At the GGA-PBEsol level, BaCu2P2 (space group P4/nmm) shows a density of states within about 0.2 eV of the Fermi level of 0.384 states/eV per atom, a shear modulus (Hill average) of 51.45 GPa, a Young's modulus (Hill average) of 129.4 GPa, an elastic constant C11 of 143.4 GPa, an elastic constant C12 of 69.49 GPa and an elastic constant C13 of 62.02 GPa.